Simulation summary

crystal  space group  case  method  remark  result
Rh  Fm-3m, cubic  substitutional Cl dopant  RPBE  not checked against measurements  formation energy above that of the most favorable Cl site 0.00 eV
PdSi  Pnma, orthorhombic  interstitial Cl atom  PBEsol  not checked against measurements; a host atom left its site as it relaxed  relative formation energy of Cl (most stable site = 0) under extreme Pd-rich conditions, at which a native defect forms at no energy cost 2.91 eV; relative formation energy of Cl (most stable site = 0) under extreme Si-rich conditions, at which a native defect forms at no energy cost 1.88 eV; relative formation energy of Cl (most stable site = 0) at chemical potentials midway between the two limits 2.11 eV